Calculated properties

[r2SCAN+D3(BJ)] ZnHgSSe (space group Pmm2), under +3% of biaxial strain in the (001) plane ({001} on the underlying tetragonal axes): calculated widest DOS gap near the Fermi level E_F = 0.596 eV, calculated occupied-unoccupied gap = 0.596 eV
[DFT-r2SCAN] Na8CdSb3 (space group Cm), middle pair: calculated widest DOS gap near the Fermi level E_F = 0.390 eV, calculated occupied-unoccupied gap = 0.390 eV
[HSE06@PBE] Mg2SSe (space group #160): calculated widest DOS gap near the Fermi level E_F = 3.700 eV, calculated occupied-unoccupied gap = 3.700 eV
[TPSS] ZrSi5N8 (space group #82), neutral Si-site vacancy (V_Si) (site 1 of 2), 28 atoms per supercell: calculated widest DOS gap near the Fermi level E_F = 0.927 eV, calculated occupied-unoccupied gap = 0.536 eV